Computed values

Formula  Space group  System  Functional  Remark  Result
Ge3Si7C2  P3m1  C_i^{0} center, 36-atom supercell, referenced to the pure elements  r2SCAN  doubtful: the cells may differ in a second way, such as a distortion that only some of them made, so their differences needn't come from the stated change  ΔE_f 1.2 eV
La2MnPt3As4  P-4m2  neutral Pt vacancy (4-fold site), 30-atom cell  OFR2  not the ground state  density of states within about 0.4 eV of the Fermi energy 0.453 states/eV per atom; spin polarisation near the Fermi level -25.24 %; total spin moment per cell 11.6 Bohr magnetons; largest local spin magnetic moment μ_spin 3.606 Bohr magnetons
Sb10Se3  R-3m  S_Se center (6-fold site), on 1 of 12 sublattice sites  rVV10  -  energy of substitution -0.1 eV
Co2NiPd2Pt5Cu6  P1  -  r2SCAN  doubtful: the run may have ended in a false, metastable or unconverged electronic or spin state  net magnetization 0.4 Bohr magnetons per atom
TiW2CrN2  P4mm  (110) slab, 6.3 Å thick film  GAM  doubtful: it includes the strain energy of another functional's geometry  surface energy 2.3 J/m^2
magnesium sulphide  P42/mnm  (101) slab, 10.5 Å thick film  HSE06  -  theoretical VBM–CBM gap 4.2 eV
NiGeO3  R-3  (0001) slab, 4.5 Å thick film  r2SCAN  -  surface energy 0.9 J/m^2
YZr4Ru5  P4/mmm  (101) slab, 9.6 Å thick film  BEEF-vdW  -  density of states within about 0.2 eV of the Fermi energy 0.452 states/eV per atom
Sr6PdNi  P-31c  Pt_Pd center, on 1 of 4 sublattice sites  r2SCAN  -  largest local spin magnetic moment μ_spin 0.168 Bohr magnetons
ScAg2CoF7  Imma  Ti_Sc center, on 1 of 4 sublattice sites  HSE06  not the ground state; doubtful  theoretical maximum gap around the Fermi energy 1.696 eV; theoretical energy gap between occupied and unoccupied states 1.696 eV
H2InCl5  P1  -  LDA  -  CBM effective mass 0.80 m_e
TiRuO3  P21/m  Pt_Ti center, on 1 of 8 sublattice sites  HSE06  doubtful  theoretical maximum gap around the Fermi energy 1.273 eV
Ti4BiN2S  P-6m2  Zr_Ti center (site 1 of 2), on 1 of 16 sublattice sites  LDA  -  density of states within about 0.4 eV of the Fermi energy 0.526 states/eV per atom
Ba2PI  R-3m  (11-20) slab, 11.7 Å thick film  HSE06  -  theoretical VBM–CBM gap 1.7 eV
Ag4Si2Te5Se  Cm  -  r2SCAN  -  crystallographic density D_x 5.661 g/cc; mean NN distance 2.575 Å; lattice parameter a 7.677 Å; unit-cell parameter b 13.01 Å; c-axis length 7.658 Å; interaxial angle β in the conventional cell 112.5 deg
Zr3Co2Ga4  C2/m  -  LDA  -  density of states within about 0.2 eV of the Fermi energy 0.670 states/eV per atom
Sc6AlN7  C2/m  (001) slab, 13.8 Å thick film  mBEEF  -  CBM depth below vacuum 3.0 eV
Pt3AuSb8  R-3  (0001) slab, 11.3 Å thick film  r2SCAN  -  mean NN distance 2.663 Å; z_max − z_min of the slab's atomic positions 9.967 Å; closest atom–atom distance 2.606 Å
Hf2ZrTi7Zn10  I4mm  -  PBEsol  -  density of states within about 0.4 eV of the Fermi energy 0.659 states/eV per atom; isotropic shear modulus μ (Hill approximation) 54.48 GPa; polycrystalline Young's modulus (Hill) 142.8 GPa; ΔH_mix relative to HfZr4Zn5 (P4/mmm) and HfTi4Zn5 (P4/mmm) 3.878 meV/atom; Poisson's ratio (Voigt–Reuss–Hill average) 0.311; isotropic aggregate V_P 5.106 km/s
K2AgAuSeS  Cm  -  MACE-MPA-0 (machine-learned potential)  -  bulk modulus B_0 31 GPa
BaSrPdAl  R3m  Zn_Al center, on 1 of 7 sublattice sites  PBEsol  -  energy of substitution 0.1 eV
MoPd5  -  thin (10-10)-oriented layer, t_film ≈ 8 Å, surface ∥ parent {11-20}_hex, Ni replacing the outermost Pd  PBEsol  -  density of states within about 0.2 eV of the Fermi energy 1.351 states/eV per atom; spin polarisation near the Fermi level -10.42 %
Cs2K2OsO4  C2/m  (010) slab, 6.4 Å thick film  HSE06  -  IP 2.1 eV
alpha-TiAu  -  Mo_Au center, on 1 of 16 sublattice sites  rev-vdW-DF2  -  density of states within about 0.4 eV of the Fermi energy 0.733 states/eV per atom
Nb3VN5  Cm  -  r2SCAN  -  crystallographic density D_x 6.825 g/cc; mean NN distance 2.056 Å; lattice parameter a 9.594 Å; unit-cell parameter b 4.218 Å; c-axis length 6.774 Å; interaxial angle β in the conventional cell 134.8 deg
In2Al2N3P  Pm  N_P^{0} center, 32-atom supercell, referenced to the pure elements  PET-OMAD-S (machine-learned potential)  -  ΔE_f -1.8 eV
SrGa2Si2  P-3m1  (11-20) slab, 6.3 Å thick film  PBEsol  -  density of states within about 0.2 eV of the Fermi energy 0.301 states/eV per atom
AlB2-type manganese diboride  P6/mmm  Be_Mn center, on 1 of 8 sublattice sites  r2SCAN  -  density of states within about 0.4 eV of the Fermi energy 0.152 states/eV per atom; spin polarisation near the Fermi level -9.00 %; total spin moment per cell 4.505 Bohr magnetons; largest local spin magnetic moment μ_spin 3.212 Bohr magnetons
BaYb2NiO5  Immm  (100) slab, 5.5 Å thick film  PBEsol  doubtful: the cells may be in different spin or electronic states, so their differences needn't come from the stated change; 4f moments left out  largest local spin magnetic moment μ_spin 1.545 Bohr magnetons
β1-Cu3Al  Fm-3m  Pd substituting for Al, 1 in 8  HSE06  -  density of states within about 0.4 eV of the Fermi energy 0.216 states/eV per atom
Sb2AsTe2  C2/m  -  MACE-MPA-0 (machine-learned potential)  doubtful: it includes the strain energy of another functional's geometry  E_form -0.1 eV/atom
Cd5Zn3S3Se5  P3m1  -  PET-MAD-S 1.6 (machine-learned potential)  -  isotropic shear modulus μ (Hill approximation) 18.17 GPa; polycrystalline Young's modulus (Hill) 49.10 GPa; elastic constant C11 75.80 GPa; elastic constant C12 41.88 GPa; elastic constant C13 39.42 GPa; elastic constant C33 104.1 GPa